Within AM05, Ca at the La position in La2C2N4O (C2/c) (substitution level 1/8) (remark: doubtful: it includes the strain energy of another functional's geometry) is found to have a substitution energy of 3.02 eV. Within PBEsol, LaScO3 (lanthanum scandate) (R-3) is found to have a bulk modulus of 136 GPa. Ir at the Si position in gupeiite (triiron silicide) (substitution level 1/8) was studied in r2SCAN-L, where its density of states within about 0.4 eV of the Fermi level equals 0.802 states/eV per atom, its spin polarisation near the Fermi level equals -24.75 %, its net spin moment of the cell equals 49.09 μB and its largest spin moment on one atom equals 2.524 μB. Within PBEsol, a perovskite SrIrO3(001) slab (Pnma) (d_slab = 11.0 Å) is found to have a surface energy of 1.09 J/m2. Within HSE06, a neutral Te-on-As antisite in La2AsTe (P4/mmm) (32-atom cell, chemical potentials of the pure elements) (remark: doubtful: it includes the strain energy of another functional's geometry) is found to have a formation energy of -0.24 eV. Ga at the In position (14-fold site) in SrCaLa2In4 intermetallic (R-3m) (substitution level 1/16) was studied in PET-MAD-S 1.6 (machine-learned potential), where its substitution energy equals 0.12 eV. Sr3Ir2Ga4 intermetallic (C2/m) was studied in PBEsol, where its lattice constant a equals 11.18 Å, its lattice constant b equals 4.469 Å, its lattice constant c equals 8.448 Å, its density equals 7.488 g/cm³, its mean distance to the nearest neighbour equals 2.706 Å and its β of the conventional cell equals 103.2 °. The (010) surface of Y2RhSn intermetallic (P21/m) (d_slab = 3.9 Å) was studied in TM (remark: doubtful: it includes the strain energy of another functional's geometry), where its surface energy equals 1.37 J/m2. Zr5Pb3Sb (zirconium lead antimonide) (P63/mcm) was studied in r2SCAN, where its lattice constant a equals 8.908 Å and its lattice constant c equals 6.055 Å. Within HSE06, RbNbI2Cl4 (P-1) (remark: doubtful) is found to have a hole mass (harmonic mean over directions) of 1.479 m_e. Within HSE06+SOC, K2SnSe3 (P-1) is found to have a calculated widest gap near the Fermi level of 2.659 eV and a calculated gap between filled and empty levels of 2.659 eV. YCo2P2 (P4/nmm) was studied in PBEsol+DMFT, where its largest lasting moment of a d shell in the paramagnet equals 0.331 μB and its largest instantaneous moment of a d shell equals 1.417 μB.